First-principles data

According to MACE-MPA-0 (machine-learned potential), O replacing P (OP) (site 2 of 4) in B2Al3P4As (R3m, #160) (1 out of 16) has a substitution energy E_sub of -3.59 eV. According to rev-vdW-DF2, Bi replacing Te (BiTe) in IrTe2 (P-3m1, #164) (1 out of 18) (remark: doubtful: it includes the strain energy of another functional's geometry) has a substitution energy E_sub of 0.55 eV. At the PBEsol level, Zr replacing W (ZrW) (site 1 of 2) in ordered W0.25Mo0.75N (Cm, #8) (1 out of 4) shows a substitution energy E_sub of -2.14 eV. At the LDA level, Sb replacing Te (SbTe) in Ti2CTe2 (I4/mmm, #139) (1 out of 10) (remark: doubtful: it includes the strain energy of another functional's geometry) shows a substitution energy E_sub of 0.86 eV. At the PET-OMAD-S (machine-learned potential) level, W replacing Nb (WNb) in TaNbO5 (P2/m, #10) (1 out of 4) shows a substitution energy E_sub of 1.83 eV. According to r2SCAN+D3(BJ), Sn replacing Mo (SnMo) (site 2 of 2) in WMoTe2SSe (P1, #1) (1 out of 4) has a substitution energy E_sub of 3.75 eV. According to PBE+D3(BJ), Br replacing Se (BrSe) in SbSeI (Pnma, #62) (1 out of 8) has a substitution energy E_sub of 0.44 eV. According to PBEsol, Nb replacing Hf (NbHf) in HfAu2 (I4/mmm, #139) (1 out of 9) has a substitution energy E_sub of 1.59 eV. According to PBE, Ti replacing Mo (TiMo) in ordered W0.5Mo0.5N (P6_3/mmc, #194) (1 out of 8) has a substitution energy E_sub of -2.79 eV. According to r²SCAN, O replacing N (ON) (site 2 of 4) in Ga5AlN4As2 (P3m1, #156) (1 out of 12) has a substitution energy E_sub of -1.19 eV. According to r2SCAN+D3(BJ)-ATM+SOC, Ge replacing Si (GeSi) (next to 1 Nb, 5 Pt and 2 Si) in NbPt2Si3 (Pmc2_1, #26) (1 out of 12) (remark: doubtful: it includes the strain energy of another functional's geometry) has a substitution energy E_sub of 0.48 eV. At the SevenNet-l3i5 (machine-learned potential) level, Ga replacing Sn (GaSn) (next to 1 C) in Sn2CGe (Cm, #8) (1 out of 18) shows a substitution energy E_sub of -0.48 eV.